DFT results

| crystal | symmetry | case | method | remark | E$_{surf}$ (at mid-range chemical potentials) [J/m²] |
|---|---|---|---|---|---|
| ZrSi$_{2}$ | Cmcm | (021) facet, outer planes as cut: Zr/Zr/Si/Si at depths of 0.0/0.3/0.9/1.3 Å, axes: 3.7 × 14.8 × 3.7 Å | RPBE//rev-vdW-DF2 | not checked against measurements | 2.3 |